A two-dimensional structure of SnPtSe4 (#12) (2 layers) was studied in LDA, where its calculated minimum direct energy gap equals 0.662 eV.
Within PBE, a sheet of BN (Fmm2) (1 layer) is found to have a calculated band gap of 4.67 eV. In experiments on BN (hexagonal, P63/mmc), the band gap is 5.9 eV (monolayer, 298 K, approximate value).